Computed values

According to r2SCAN meta-GGA, Pb4GaTaO8 [Cmmm] has a heat of formation of -1.82 eV per atom.
According to PET-OMAD-S (machine-learned potential), Pb2Sn2STe3 [P4/mmm] has a heat of formation of -0.33 eV per atom.
At the HSE06 hybrid DFT level, Ir3RhCo6 [P3m1] (remark: doubtful: the cell isn't fully relaxed) shows a heat of formation of -0.10 eV per atom.
At the r2SCAN meta-GGA level, In2TiFCl4 [P4/mmm] shows a heat of formation of -1.74 eV per atom.
According to mBEEF, TaOBr2I [C2/m] (remark: doubtful: it includes the strain energy of another functional's geometry) has a heat of formation of -1.51 eV per atom.
According to r2SCAN meta-GGA, Hf2CoSi2 [C2/m] has a heat of formation of -0.85 eV per atom.
At the HSE06 hybrid DFT level, BeCu2ZrS4 [Ama2] shows a heat of formation of -1.01 eV per atom.
At the DFT (PBEsol) level, Be3Hg2Zn3S8 [P3m1] shows a heat of formation of -0.67 eV per atom.